Computed values

- Co2Ni2InSb (P-6m2): SevenNet-0 (machine-learned potential) (remark: not the ground state) lowest optical phonon at the zone centre (negative if imaginary) -63.64 cm⁻¹
- Hf3C2N (P-3m1): PET-OMAD-S (machine-learned potential) lowest optical phonon at the zone centre (negative if imaginary) 103.0 cm⁻¹
- AuAg4 (I4/m, tetragonal): PET-MAD-S 1.6 (machine-learned potential) lowest optical phonon at the zone centre (negative if imaginary) 81.03 cm⁻¹
- BaZn2AlSn (I4mm, tetragonal): PET-MAD-S 1.6 (machine-learned potential) lowest optical phonon at the zone centre (negative if imaginary) 32.24 cm⁻¹
- Zr6PtPd (I4/mmm, tetragonal): GGA-PBEsol lowest optical phonon at the zone centre (negative if imaginary) 64.32 cm⁻¹
- ordered In0.2Al0.8Sb (I-4, tetragonal): PET-OMat-S (machine-learned potential) lowest optical phonon at the zone centre (negative if imaginary) 61.73 cm⁻¹
- NbFe4B2 (Cmmm, orthorhombic): MACE-MPA-0 (machine-learned potential) (remark: doubtful: it relaxed to a cell whose proportions differ from the given one's by over 8%) lowest optical phonon at the zone centre (negative if imaginary) 147.6 cm⁻¹
- CoNi2Cu5 (R3m): PET-OMat-S (machine-learned potential) lowest optical phonon at the zone centre (negative if imaginary) 46.32 cm⁻¹